Simulation summary

Q: What does r2SCAN+rVV10 give for barium yttrium palladium telluride (BaYPdTe3) [Cmcm]?
A: The barium electric field gradient (V_zz) is -1.75 ×10²¹ V/m², the Ba-site field-gradient asymmetry parameter is 0.51, the magnitude of C_Q(Ba) is 9.97 MHz, the maximum barium nuclear quadrupole resonance (NQR) frequency is 5.19 MHz, the yttrium electric field gradient (V_zz) is -1.09 ×10²¹ V/m² and the Y-site field-gradient asymmetry parameter is 0.71.

Q: What does DFT-r2SCAN give for ScTa4B6 [Cmmm]?
A: The product of resistivity and electron mean free path along the least favourable axis is 34.8 ×10⁻¹⁶ Ω m².